vdW-DF3-opt2 run on Sc5Zn4Al (101) surface [P4/mmm], 13.0 Å thick layer finished: work function = 3.82 eV
DFT-PBEsol run on LaPtNiAl [R3m], Ga replacing Al, 1/8 substitution finished: substitution energy = 0.21 eV